Hf4C2TeSe in R3m (1 + 1 superlattice) was studied in r2SCAN meta-GGA, where its energy of formation equals -1.13 eV/atom.
Within r2SCAN meta-GGA, ordered Cs0.5K0.5TlPb in P4mm, no. 99 is found to have an energy of formation of -0.22 eV/atom.
TlRbLi2TeSe in Pm, no. 6 (2/2 superlattice) was studied in r2SCAN meta-GGA (remark: doubtful: it includes the strain energy of another functional's geometry), where its energy of formation equals -1.07 eV/atom.
Within OFR2, Ti2Zn3Rh3 in R-3m, no. 166 (2/2 superlattice) (remark: doubtful: it includes the strain energy of another functional's geometry) is found to have an energy of formation of -0.47 eV/atom.
HgCdSe2 in I-42d was studied in r2SCAN meta-GGA, where its energy of formation equals -0.49 eV/atom.
Within HSE06 hybrid DFT, CeSnO4 in P4/nmm (2 + 2 superlattice) is found to have an energy of formation of -2.45 eV/atom.
ZrRh in Cmmm was studied in r2SCAN meta-GGA (remark: doubtful: it includes the strain energy of another functional's geometry), where its energy of formation equals -0.81 eV/atom.
Within DFT-LDA, CrFeIr6 in P4/mmm, no. 123 (1/1 superlattice) (remark: doubtful) is found to have an energy of formation of -0.12 eV/atom.
Fe2Pt2NiAuCu2 in P-4m2, no. 115 (1/1 superlattice) was studied in MS1, where its energy of formation equals -0.19 eV/atom.
BaPbTi2S6 in P4/mmm (2 + 2 superlattice) was studied in HSE06 hybrid DFT, where its energy of formation equals -1.33 eV/atom.
ordered Hf0.5Zr0.5NiAuAl in P3m1, no. 156 (3/3 superlattice) was studied in PET-OMat-S (machine-learned potential), where its energy of formation equals -0.60 eV/atom.
MoCo3Ni4 in I4/mmm, no. 139 was studied in DFT (PBEsol), where its energy of formation equals 0.00 eV/atom.
Within PET-OMat-S (machine-learned potential), Ti4Sn2CP in P-3m1, no. 164 (1/1 superlattice) is found to have an energy of formation of -0.75 eV/atom.
YNi4In in F-43m, no. 216 was studied in MS-B86bl (remark: doubtful: it includes the strain energy of another functional's geometry), where its energy of formation equals -0.37 eV/atom.
Within DFT (PBEsol), 2H-YCuO2 is found to have an energy of formation of -2.43 eV/atom.
Within DFT-LDA, ordered Mg0.5Zn0.5SnSb2 in I-4, no. 82 (1/1 superlattice) (remark: doubtful: it includes the strain energy of another functional's geometry) is found to have an energy of formation of -0.05 eV/atom.
A15 Cr3Rh was studied in MACE-MPA-0 (machine-learned potential), where its energy of formation equals 0.06 eV/atom.
ordered Na2Si0.5Ge0.5O3 in Cm, no. 8 (1/1 superlattice) was studied in HSE06 hybrid DFT, where its energy of formation equals -2.17 eV/atom.
Within DFT (PBEsol), Ba4Cu3Ag3 in P21/m (2 + 2 superlattice) is found to have an energy of formation of -0.04 eV/atom.
Within DFT (PBEsol), Nb2Ru4TiAl in P4/mmm, no. 123 (2/2 superlattice) is found to have an energy of formation of -0.53 eV/atom.
TiNbCo2Cu2 in P-3m1, no. 164 was studied in rev-vdW-DF2 (remark: doubtful: it includes the strain energy of another functional's geometry), where its energy of formation equals -0.03 eV/atom.
Sr2CuBi in Fm-3m was studied in PET-MAD-S 1.6+D3(BJ) (machine-learned potential), where its energy of formation equals -0.53 eV/atom.
Within HSE06+D3(BJ), GeAsSe in C2/m, no. 12 (remark: doubtful: it includes the strain energy of another functional's geometry) is found to have an energy of formation of -0.13 eV/atom.
CoAg2NiAl4 in Pmmm, no. 47 was studied in HSE06 hybrid DFT (remark: doubtful: it includes the strain energy of another functional's geometry), where its energy of formation equals -0.34 eV/atom.